Calculated properties

Calculations on a C interstitial in 4H-silicon carbide (4H polytype, charge 0, spin 1, about Cs symmetry, nucleus: C with 4 Si at 1.86 to 1.89 Å, 2.77 Å from the atom with the most spin, mean of 2 alike) with DD-PBE0 on HSE06 geometries yield a carbon-13 contact hyperfine coupling of 11.7 MHz, a dipolar ¹³C hyperfine coupling constant T (A∥ = a_iso + 2T) of 1.73 MHz and a net spin within the atom's Voronoi cell of 0.032 electrons.
Calculations on substitutional N next to the H interstitial in diamond (carbon) (charge +1, spin 1/2, about C3v symmetry, nucleus: C with 1 H at 1.20 Å and 3 C at 1.48 Å, with the most spin) with PBEsol on HSE06 geometries yield a carbon-13 contact hyperfine coupling of 46.7 MHz, a dipolar ¹³C hyperfine coupling constant T (A∥ = a_iso + 2T) of 57.2 MHz and a net spin within the atom's Voronoi cell of 0.363 electrons.